DFT results

## cubic ZnSe, Ge$_{Zn}$ center, charge +2, atom: Ge with 4 Se at 2.41 Å, part of the defect
r²SCAN ΔSCF results
remark: such values missed their lab check
Ge 2p initial-state CLS vs. Ge_Zn (q = 0): 2.38 eV